Task: estimate the HSE06 result for cubic TaCr2Mn in F-43m (-1.2% isotropic strain within the (111) plane).
Answer: density of states within about 0.2 eV of the Fermi level 0.297 states/eV per atom, mean Fermi velocity 3.073 10⁵ m/s, energy relative to the unstrained cell 3.474 meV/atom and mean in-plane stress, positive in tension -3.956 GPa